Simulation summary

- intermetallic LaFeAl3 (space group Pm-3m, no. 221): r²SCAN density of states within about 0.4 eV of the Fermi level 0.333 states/eV per atom
- intermetallic Pt2Mg3Ag3 (space group R-3m, no. 166), 2 + 2 superlattice: GGA-PBEsol (remark: doubtful) density of states within about 0.4 eV of the Fermi level 0.330 states/eV per atom
- hafnium titanium nitride (Hf2TiN) (space group Cmmm, no. 65): HSE density of states within about 0.4 eV of the Fermi level 0.427 states/eV per atom
- intermetallic Hf2AuAl (space group I4/mmm, no. 139): GGA-PBEsol density of states within about 0.4 eV of the Fermi level 0.820 states/eV per atom
- strontium antimonide (SrSb2) (space group P21/m, no. 11): MS-PBEl density of states within about 0.4 eV of the Fermi level 0.246 states/eV per atom
- nickel nitride (Ni8N) (space group Fm-3m, no. 225): HSE density of states within about 0.4 eV of the Fermi level 0.393 states/eV per atom, spin polarisation near the Fermi level -70.48 %, largest spin moment on one atom 0.776 μB
- BiHg2SbAs2 (space group Pc, no. 7), 2 + 2 superlattice: GGA-PBEsol (remark: doubtful: the k-mesh, or the interpolation on it, may be too coarse) density of states within about 0.4 eV of the Fermi level 0.283 states/eV per atom
- HfZrCoNi (space group Amm2): rMS-RPBEl density of states within about 0.4 eV of the Fermi level 0.768 states/eV per atom
- intermetallic W2Rh4CuNi (space group P4/mmm, no. 123), 1 + 1 superlattice: AM05 density of states within about 0.4 eV of the Fermi level 0.723 states/eV per atom
- Y2AuMg (space group Fm-3m): GGA-PBEsol density of states within about 0.4 eV of the Fermi level 0.936 states/eV per atom
- intermetallic ZrCuGa (space group P63/mmc, no. 194): r²SCAN+SOC density of states within about 0.4 eV of the Fermi level 0.657 states/eV per atom
- YLu (space group P-3m1), 4 + 4 superlattice: r²SCAN+SOC density of states within about 0.4 eV of the Fermi level 1.554 states/eV per atom
- intermetallic NbCo2 (space group Fd-3m, no. 227): r²SCAN density of states within about 0.4 eV of the Fermi level 1.397 states/eV per atom
- rhenium boride (ReB) (space group I41/amd, no. 141): rSCAN density of states within about 0.4 eV of the Fermi level 0.438 states/eV per atom
- Y3PAs2 (space group I4/mmm): GGA-PBEsol density of states within about 0.4 eV of the Fermi level 0.128 states/eV per atom, highest zone-centre vibration of the computed cell 275.4 cm⁻¹
- Au2MnRhS4 (space group P2/c), 2 + 2 superlattice: optPBE-vdW density of states within about 0.4 eV of the Fermi level 0.420 states/eV per atom, spin polarisation near the Fermi level -71.65 %, largest spin moment on one atom 1.932 μB
- A15 Ta3Ge: GGA-PBEsol density of states within about 0.4 eV of the Fermi level 0.957 states/eV per atom
- SnPtSrSiGe (space group P4mm, no. 99), 2 + 2 superlattice: HSEsol density of states within about 0.4 eV of the Fermi level 0.228 states/eV per atom
- GdZn2Si2 (space group I4/mmm): r²SCAN density of states within about 0.4 eV of the Fermi level 0.344 states/eV per atom, spin polarisation near the Fermi level -9.05 %, largest spin moment on one atom 6.794 μB
- lanthanum yttrium nitride (LaYN2) (space group P4/nmm, no. 129), 4 + 4 superlattice: optB88-vdW density of states within about 0.4 eV of the Fermi level 0.098 states/eV per atom
- aluminum indium boride (AlInB4) (space group Pmmm, no. 47), 1 + 1 superlattice: DFT-LDA density of states within about 0.4 eV of the Fermi level 0.156 states/eV per atom
- GaZnPO (space group Pmc21, no. 26): revTPSS density of states within about 0.4 eV of the Fermi level 0.121 states/eV per atom
- intermetallic TaNb (space group R-3m, no. 166): DFT-LDA density of states within about 0.4 eV of the Fermi level 0.957 states/eV per atom
- PbBa8GeP2 (space group P4/mmm, no. 123), 1 + 1 superlattice: HSE density of states within about 0.4 eV of the Fermi level 0.461 states/eV per atom, shear modulus (Hill average) 12.11 GPa, Young's modulus (Hill average) 31.39 GPa, elastic constant C11 41.74 GPa, elastic constant C12 24.21 GPa, elastic constant C13 10.65 GPa